Simulation summary

Si2N2O (Cmc21), +3.6% biaxial strain in the (010) plane, other dimensions held | MACE-MPA-0 (machine-learned potential) | ΔE vs. the undeformed cell: 36.91 meV/atom | mean biaxial stress (tension positive): 12.92 GPa
PdAuPb4 (I422), -1.2% biaxial strain in the (001) plane | DFT-r2SCAN (remark: doubtful) | ΔE vs. the undeformed cell: 1.639 meV/atom
FeNi6Pt (Fm-3m), -1% biaxial strain in the (111) plane | EAM (force field) | ΔE vs. the undeformed cell: 2.829 meV/atom | mean biaxial stress (tension positive): -4.195 GPa
WMoO6 (Amm2), +2% biaxial strain in the (001) plane | revPBE | ΔE vs. the undeformed cell: 9.411 meV/atom | mean biaxial stress (tension positive): 5.035 GPa
SnPb2Si3Ge6 (P31m), -2.4% biaxial strain in the (0001) plane | MS2 (remark: doubtful) | ΔE vs. the undeformed cell: 13.21 meV/atom
KNbO3 (P4mm), +1% uniaxial strain along [100] | PET-OMat-S (machine-learned potential) | ΔE vs. the undeformed cell: 0.974 meV/atom | axial stress under uniaxial loading (tensile positive): 2.401 GPa
ordered Cd0.8Hg0.2S (Imm2), +3% biaxial strain in the (001) plane | Stillinger-Weber (force field) | ΔE vs. the undeformed cell: 14.77 meV/atom | mean biaxial stress (tension positive): 3.054 GPa
ordered MoS1.5Te0.5 (Imm2), +2.25% biaxial strain in the (010) plane | MACE-MPA-0+D3(BJ) (machine-learned potential) | ΔE vs. the undeformed cell: 15.12 meV/atom | mean biaxial stress (tension positive): 5.123 GPa
SSeZr (C2/m), -0.75% uniaxial strain along [010] | PBE+D3(BJ) | ΔE vs. the undeformed cell: 0.483 meV/atom | axial stress under uniaxial loading (tensile positive): -0.896 GPa
GaAlNAs (Pmm2), +1.5% uniaxial strain along [100] | rSCAN | ΔE vs. the undeformed cell: 1.705 meV/atom | axial stress under uniaxial loading (tensile positive): 2.350 GPa
C2K2Pd (P-3m1), +2.4% uniaxial strain along [0001] | PET-MAD-S 1.6 (machine-learned potential) | ΔE vs. the undeformed cell: 9.472 meV/atom | axial stress under uniaxial loading (tensile positive): 5.285 GPa
ordered InP0.375As0.625 (Pm), +2% biaxial strain in the (001) plane, other dimensions held | PET-OMat-S+D3(BJ) (machine-learned potential) | ΔE vs. the undeformed cell: 9.095 meV/atom | mean biaxial stress (tension positive): 2.533 GPa
AlIn2N4Y (P3m1), +0.75% biaxial strain in the (0001) plane | PET-OMAD-S (machine-learned potential) | ΔE vs. the undeformed cell: 1.101 meV/atom | mean biaxial stress (tension positive): 1.540 GPa
antifluorite Rb2Se (Fm-3m), +0.8% biaxial strain in the (110) plane | PET-MAD-S 1.6 (machine-learned potential) | ΔE vs. the undeformed cell: 0.470 meV/atom | mean biaxial stress (tension positive): 0.205 GPa
ordered MoS1.5Se0.5 (Pmn21), -1.5% biaxial strain in the (010) plane | PBE+D3(BJ) | ΔE vs. the undeformed cell: 7.274 meV/atom | mean biaxial stress (tension positive): -4.225 GPa
BaSrTi2O6 (BST50) (Fm-3m), -1% uniaxial strain along [001] | rigid-ion Morse (force field) | ΔE vs. the undeformed cell: 0.602 meV/atom | axial stress under uniaxial loading (tensile positive): -1.562 GPa